[GGA-PBEsol] monoclinic MgPb3S4 (space group C2/m, No. 12), V_Pb[0] defect (site 3 of 3), 48-atom simulation cell: mean radial shift ⟨Δr⟩ of the defect's first neighbours (negative if inward) = 0.101 Å, maximum atomic displacement in the host lattice = 0.156 Å
[HSE] orthorhombic La2TiZnBiAsO2 (space group I212121, No. 24): calculated bandgap = 0.00 eV